r2SCAN meta-GGA run on H_O in low-density a-InGaZnO₄ (4.75 g/cm³), charge state +1, H bonded to two Zn atoms (1.65 and 1.68 Å), closest O 2.56 Å away from H (remark: a learned potential made the glass; this method's wavenumbers just missed their lab check) finished: highest harmonic wavenumber of H = 1767 cm-1, Bader charge of H = -0.46 e
r2SCAN meta-GGA run on H_i defect in amorphous In-Ga oxide, cation ratio In:Ga = 2:1, q = -1, H–In = 1.85 Å, nearest O at 2.54 Å from H (remark: a learned potential made the glass; this method's wavenumbers just missed their lab check) finished: highest harmonic wavenumber of H = 1337 cm-1, Bader charge of H = -0.46 e
r2SCAN meta-GGA run on amorphous indium gallium zinc oxide (In:Ga:Zn = 1:1:4 in atomic ratio) with interstitial hydrogen, q = -1, H–Ga = 1.53 Å, nearest O at 2.46 Å from H (remark: a learned potential made the glass; this method's wavenumbers just missed their lab check) finished: highest harmonic wavenumber of H = 2045 cm-1, Bader charge of H = -0.39 e
r2SCAN meta-GGA run on an O vacancy holding one H in amorphous Ga-Zn oxide (Ga:Zn = 1:2), charge -1, with H bonded to Zn at 1.74 Å, Zn at 1.81 Å, and 2.68 Å from the nearest O (remark: a learned potential made the glass; this method's wavenumbers just missed their lab check) finished: highest harmonic wavenumber of H = 1150 cm-1, Bader charge of H = -0.47 e
r2SCAN meta-GGA run on amorphous indium gallium zinc oxide (In:Ga:Zn = 3:2:1 in atomic ratio) with interstitial hydrogen, charge state -1, H bonded to two Zn atoms (1.70 and 1.82 Å), closest O 2.56 Å away from H (remark: a learned potential made the glass; this method's wavenumbers just missed their lab check) finished: highest harmonic wavenumber of H = 1443 cm-1, Bader charge of H = -0.46 e
r2SCAN meta-GGA run on V_O containing one H in amorphous In_5Ga_1Zn_3O_x, +1 charge state, H–Ga and H–In bond lengths 1.70 and 2.39 Å, shortest H···O distance 2.66 Å (remark: a learned potential made the glass; this method's wavenumbers just missed their lab check) finished: highest harmonic wavenumber of H = 1377 cm-1, Bader charge of H = -0.50 e
r2SCAN meta-GGA run on H_i defect in amorphous Ga-Zn oxide, cation ratio Ga:Zn = 5:1, q = -1, H–Ga = 1.53 Å, nearest O at 2.41 Å from H (remark: a learned potential made the glass; this method's wavenumbers just missed their lab check) finished: highest harmonic wavenumber of H = 2059 cm-1, Bader charge of H = -0.36 e
r2SCAN meta-GGA run on amorphous indium gallium zinc oxide (In:Ga:Zn = 2:1:1 in atomic ratio) with interstitial hydrogen, charge state -1, H bonded to two In atoms (1.78 and 2.28 Å), closest O 2.47 Å away from H (remark: a learned potential made the glass; this method's wavenumbers just missed their lab check) finished: highest harmonic wavenumber of H = 1556 cm-1, Bader charge of H = -0.42 e
r2SCAN meta-GGA run on H_i defect in amorphous In-Ga oxide, cation ratio In:Ga = 1:5, q = -1, H–In = 1.72 Å, nearest O at 2.34 Å from H (remark: a learned potential made the glass; this method's wavenumbers just missed their lab check) finished: highest harmonic wavenumber of H = 1794 cm-1, Bader charge of H = -0.35 e
r2SCAN meta-GGA run on an O vacancy holding one H in amorphous In-Zn oxide (In:Zn = 1:2), charge +1, with H bonded to Zn at 1.67 Å, Zn at 1.70 Å, and 2.61 Å from the nearest O (remark: a learned potential made the glass; this method's wavenumbers just missed their lab check) finished: highest harmonic wavenumber of H = 1560 cm-1, Bader charge of H = -0.46 e
r2SCAN meta-GGA run on H_i defect in amorphous In-Ga oxide, cation ratio In:Ga = 1:1, q = -1, d(H–Ga) = 1.77 Å, d(H–In) = 2.14, 2.30 Å, nearest H···O = 2.39 Å (remark: a learned potential made the glass; this method's wavenumbers just missed their lab check) finished: highest harmonic wavenumber of H = 1289 cm-1, Bader charge of H = -0.51 e
r2SCAN meta-GGA run on V_O containing one H in amorphous In_1Ga_1Zn_2O_x, +1 charge state, H–In and H–Zn bond lengths 1.85 and 1.98 Å, shortest H···O distance 2.62 Å (remark: a learned potential made the glass; this method's wavenumbers just missed their lab check) finished: highest harmonic wavenumber of H = 1449 cm-1, Bader charge of H = -0.44 e
r2SCAN meta-GGA run on H-occupied O vacancy in amorphous In-Zn oxide with In:Zn = 1:5, defect charge +1, H lying 2.75 Å from the closest O and bound to Zn at 1.71 and 1.84 Å and to In at 2.15 Å (remark: a learned potential made the glass; this method's wavenumbers just missed their lab check) finished: highest harmonic wavenumber of H = 1368 cm-1, Bader charge of H = -0.48 e
r2SCAN meta-GGA run on interstitial H in amorphous In-Ga-Zn oxide (In:Ga:Zn = 1:3:2), charge -1, with H bonded to Zn at 1.63 Å, Ga at 1.80 Å, and 2.51 Å from the nearest O (remark: a learned potential made the glass; this method's wavenumbers just missed their lab check) finished: highest harmonic wavenumber of H = 1641 cm-1, Bader charge of H = -0.46 e
r2SCAN meta-GGA run on H-occupied O vacancy in amorphous Ga-Zn oxide with Ga:Zn = 1:1, +1 charge state, H–Ga and H–Zn bond lengths 1.63 and 1.83 Å, shortest H···O distance 2.60 Å (remark: a learned potential made the glass; this method's wavenumbers just missed their lab check) finished: highest harmonic wavenumber of H = 1644 cm-1, Bader charge of H = -0.46 e
r2SCAN meta-GGA run on V_O containing one H in amorphous In_1Ga_3Zn_6O_x, -1 charge state, H–Ga and H–Zn bond lengths 1.54 and 2.20 Å, shortest H···O distance 2.43 Å (remark: a learned potential made the glass; this method's wavenumbers just missed their lab check) finished: highest harmonic wavenumber of H = 1980 cm-1, Bader charge of H = -0.39 e
r2SCAN meta-GGA run on V_O containing one H in amorphous In_2Ga_1Zn_2O_x, charge state +1, H bonded to two Zn atoms (1.70 and 1.75 Å), closest O 2.68 Å away from H (remark: a learned potential made the glass; this method's wavenumbers just missed their lab check) finished: highest harmonic wavenumber of H = 1283 cm-1, Bader charge of H = -0.42 e
r2SCAN meta-GGA run on amorphous indium gallium zinc oxide (In:Ga:Zn = 5:1:6 in atomic ratio) with interstitial hydrogen, -1 charge state, H coordinated by three In (2.13, 2.17, 2.17 Å) and 2.55 Å from the closest O (remark: a learned potential made the glass; this method's wavenumbers just missed their lab check) finished: highest harmonic wavenumber of H = 1006 cm-1, Bader charge of H = -0.52 e
r2SCAN meta-GGA run on V_O containing one H in amorphous In_3Ga_1Zn_1O_x, q = -1, H–In = 1.71 Å, nearest O at 2.35 Å from H (remark: a learned potential made the glass; this method's wavenumbers just missed their lab check) finished: highest harmonic wavenumber of H = 1846 cm-1, Bader charge of H = -0.40 e
r2SCAN meta-GGA run on V_O containing one H in amorphous In_2Ga_3Zn_1O_x, q = -1, H–Ga = 1.54 Å, nearest O at 2.56 Å from H (remark: a learned potential made the glass; this method's wavenumbers just missed their lab check) finished: highest harmonic wavenumber of H = 2027 cm-1, Bader charge of H = -0.42 e
r2SCAN meta-GGA run on H-occupied O vacancy in amorphous Ga-Zn oxide with Ga:Zn = 2:1, q = -1, H–Ga = 1.60 Å, nearest O at 2.46 Å from H (remark: a learned potential made the glass; this method's wavenumbers just missed their lab check) finished: highest harmonic wavenumber of H = 1716 cm-1, Bader charge of H = -0.45 e
r2SCAN meta-GGA run on H_i defect in amorphous In-Ga oxide, cation ratio In:Ga = 1:2, charge state -1, H bonded to two In atoms (1.72 and 2.25 Å), closest O 2.40 Å away from H (remark: a learned potential made the glass; this method's wavenumbers just missed their lab check) finished: highest harmonic wavenumber of H = 1810 cm-1, Bader charge of H = -0.34 e
r2SCAN meta-GGA run on V_O containing one H in amorphous In_10Ga_1Zn_1O_x, charge state -1, H bonded to two In atoms (1.86 and 2.07 Å), closest O 2.54 Å away from H (remark: a learned potential made the glass; this method's wavenumbers just missed their lab check) finished: highest harmonic wavenumber of H = 1373 cm-1, Bader charge of H = -0.47 e
r2SCAN meta-GGA run on V_O containing one H in amorphous In_4Ga_1Sn_1O_x, charge state -1, H bonded to two In atoms (1.79 and 2.20 Å), closest O 2.61 Å away from H (remark: a learned potential made the glass; this method's wavenumbers just missed their lab check) finished: highest harmonic wavenumber of H = 1571 cm-1, Bader charge of H = -0.43 e
r2SCAN meta-GGA run on H_i defect in amorphous In-Zn oxide, cation ratio In:Zn = 2:1, charge state -1, H bonded to two In atoms (1.99 and 2.06 Å), closest O 2.58 Å away from H (remark: a learned potential made the glass; this method's wavenumbers just missed their lab check) finished: highest harmonic wavenumber of H = 1160 cm-1, Bader charge of H = -0.48 e
r2SCAN meta-GGA run on an O vacancy holding one H in amorphous In-Ga-Zn oxide (In:Ga:Zn = 1:2:1), charge -1, with H bonded to Ga at 1.55 Å, and 2.70 Å from the nearest O (remark: a learned potential made the glass; this method's wavenumbers just missed their lab check) finished: highest harmonic wavenumber of H = 1915 cm-1, Bader charge of H = -0.42 e
r2SCAN meta-GGA run on H interstitial in amorphous Ga₂O₃, q = -1, H–Ga = 1.51 Å, nearest O at 2.25 Å from H (remark: a learned potential made the glass; this method's wavenumbers just missed their lab check) finished: highest harmonic wavenumber of H = 2171 cm-1, Bader charge of H = -0.36 e
r2SCAN meta-GGA run on H_i defect in amorphous In-Ga oxide, cation ratio In:Ga = 3:1, charge state -1, H bonded to two In atoms (1.80 and 2.00 Å), closest O 2.35 Å away from H (remark: a learned potential made the glass; this method's wavenumbers just missed their lab check) finished: highest harmonic wavenumber of H = 1638 cm-1, Bader charge of H = -0.41 e
r2SCAN meta-GGA run on V_O containing one H in amorphous In_1Ga_4Zn_1O_x, charge state +1, H bonded to two Ga atoms (1.67 and 1.71 Å), closest O 2.59 Å away from H (remark: a learned potential made the glass; this method's wavenumbers just missed their lab check) finished: highest harmonic wavenumber of H = 1667 cm-1, Bader charge of H = -0.44 e